Computed values

With r2SCAN, we obtain for Ag3WBr2Cl6 (C2/m) an average tungsten spin moment with its induced spin polarisation included of 0.99 μB. Calculations on Ca2Fe(BO3)2 (C2/m) with r²SCAN+U yield an average iron spin moment with its induced spin polarisation included of 4 μB. With r²SCAN+U, we obtain for Ac2ScMoO6 (P2_1/c) an average molybdenum spin moment with its induced spin polarisation included of 3 μB. Calculations on NH4CuPO4·H2O (Pmn2_1) with r²SCAN+U+rVV10 yield an average copper spin moment with its induced spin polarisation included of 1 μB. Calculations on nickel niobate (NiNb2O6) (P4_2/mnm) with r²SCAN+U yield an average nickel spin moment with its induced spin polarisation included of 2 μB. With r2SCAN, we obtain for TaMnP (Pnma) an average manganese spin moment with its induced spin polarisation included of 2.17 μB. With r²SCAN+U+rVV10, we obtain for KCuMnCl6 (C2) an average copper spin moment with its induced spin polarisation included of 1 μB and an average manganese spin moment with its induced spin polarisation included of 4 μB. With r2SCAN, we obtain for La3OsO8 (P-1) an average osmium spin moment with its induced spin polarisation included of 1 μB.